At the LDA level, Sr2GaO3H in I4mm shows a direction-averaged hole mass m_h (harmonic mean) of 1.302 m_0.